Computed values

Task: estimate the scalar-relativistic ωB97M-V result for an isolated neutral Xe–Pt atom pair (lowest electronic state found, head-on collision, vs. center-of-mass energy) (remark: not checked against measurements; lacks spin-orbit coupling, which matters here).
Answer: apsis of the collision at 1 eV 2.095 Å, apsis of the collision at 3 eV 1.970 Å, apsis of the collision at 10 eV 1.770 Å, apsis of the collision at 30 eV 1.545 Å and apsis of the collision at 100 eV 1.275 Å